Simulation summary

1. CdAl2SO3 in R-3m: SCAN (remark: doubtful: it includes the strain energy of another functional's geometry) CdAl2O4–CdAl2S4 mixing energy (Fd-3m endmembers as reference) 183.2 meV/atom
2. rhombohedral Cd2Al4S7O in R3m: GGA-PBEsol CdAl2O4–CdAl2S4 mixing energy (Fd-3m endmembers as reference) 81.06 meV/atom